Computed values

Zn$_2$InAsO$_6$ (space group C2/c); r²SCAN; distance to the next valence band 0.00 eV
Ca$_2$SnSe$_3$ (space group P-3m1); r²SCAN+rVV10; distance to the next valence band 1.16 eV